Simulation summary

* I-loss channel forming LuI⁻ in DEA to gaseous LuI2: CCSD(T)//ωB97X-D3(BJ) (remark: not checked against measurements; includes a large, rough spin-orbit shift) thermochemical threshold energy at 0 K 2.47 eV
* V3B2 (P4/mbm), (101) top surface, current along [010], single crystal with fully diffuse surfaces: r²SCAN + a Boltzmann size-effect model (remark: not checked against measurements; its bulk resistivity comes from a calculation that missed its lab check) thin-film resistivity at 295 K (5 nm thick) 35.9 μΩ cm, thin-film resistivity at 295 K (10 nm thick) 24.2 μΩ cm, thin-film resistivity at 295 K (20 nm thick) 17.9 μΩ cm
* clean TiN (100) facet, bis(ethylcyclopentadienyl)ruthenium adsorbed on a full inhibitor layer of hexafluoroacetylacetone (enol) (bound by Hhfac → C5HO2F6* + ½ H2; 2.8 per nm²), 1.78 nm² cell: rev-vdW-DF2//r²SCAN+rVV10 (remark: not checked against measurements; its electronic state is in doubt) molecular adsorption energy (negative if bound) -0.51 eV
* dimethylaluminium chloride adsorbed on adsorbate-free Ti(0001), coverage 0.84 per nm², intact: r²SCAN+rVV10 (remark: the slab's magnetism is unchecked; the slab's magnetism is probably much exaggerated; at best metastable, as a reacted form is lower in r2SCAN+rVV10) deformation energy of the surface 0.31 eV, deformation energy of the adsorbate 3.42 eV, interaction energy of the deformed adsorbate and surface -6.00 eV, nonlocal dispersion term of the adsorption energy -0.50 eV
* a stack of MoSe2, WSe2 and WSe2 (bottom to top) in AbA CaC AcA stacking, sites lettered from the bottom, anions in capitals, strained to a common lattice: r²SCAN+rVV10 (remark: not checked against measurements) electron transfer upward from layer 1 to layer 2 -2.59 ×10¹² cm⁻², electron transfer upward from layer 2 to layer 3 0.10 ×10¹² cm⁻²
* Ta (Im-3m), step along [1-10] on the (110) surface, unreconstructed, one layer high: RPBE on rescaled PBEsol geometries (remark: the same calculation in r2SCAN+rVV10 missed its lab check) ratio of step energies (this one's per length to that of the step along [001]) 1.48, step formation energy per length (extrapolated to an isolated step from terraces 4.9 to 14.8 Å wide) 169.3 meV/Å
* amorphous InGaZnO4 of low density (4.75 g/cm³), O atom (bonded to 3 In and 1 Ga; to 2 In, 1 Ga and 1 Zn without the defect; 3.57 Å from the defect) at an O vacancy (charge 0; the missing O was bonded to 2 In and 1 Zn; nearest metals In at 1.8 Å, Zn at 2.2 Å, In at 2.5 Å, Ga at 3.3 Å and In at 3.6 Å): r2SCAN (remark: not checked against measurements; a learned potential made the glass; includes a lasting rearrangement of the glass; with the core hole its sign may differ) initial-state O 1s binding-energy shift (relative to its element's mean in the defect-free film) -0.01 eV, initial-state O 1s binding-energy shift (relative to the same atom without the defect) 0.03 eV
* an isolated pair of neutral H and Kr atoms, lowest electronic state found, spin-unrestricted: scalar-relativistic r²SCAN net number of unpaired spins (2 Å apart) 1, net number of unpaired spins (2.2 Å apart) 1, net number of unpaired spins (2.4 Å apart) 1, net number of unpaired spins (2.6 Å apart) 1